Calculated properties

| crystal | theory | result |
|---|---|---|
| Im-3m K(110)/Im-3 CoSb3(110) interface | r²SCAN+rVV10 | shortest distance across the interface 3.20 Å |
| I4/mmm VNi3(101) on R-3m B6As(10-11) | r²SCAN+rVV10 | shortest distance across the interface 1.92 Å; interface dipole barrier -0.742 eV |
| P63/mmc Pt2B(0001)/Cmce BaSiN2(010) interface | r²SCAN+rVV10 | shortest distance across the interface 3.33 Å; interface dipole barrier 3.52 eV |
| P-43m Cu3TaS4(110) on Pn-3m Cu2O(110) | r²SCAN+rVV10 | shortest distance across the interface 1.91 Å |
| Cmcm FeAl6(100)/Ia-3 Y2O3(110) interface | r²SCAN+rVV10 | shortest distance across the interface 1.80 Å; interface dipole barrier 2.20 eV |
| Pm-3n Nb3Te(100)/I-42d AgAlS2(101) interface | r²SCAN+rVV10 | shortest distance across the interface 2.46 Å; interface dipole barrier -1.05 eV |
| P-3m1 CaCd2As2(0001)/P63mc CdSe(0001)B interface, lattice match 2 | r²SCAN+rVV10 | shortest distance across the interface 2.62 Å |
| Pnnm FeSe2(010)/P3221 SiO2(10-10) interface | r²SCAN+rVV10 | shortest distance across the interface 1.94 Å |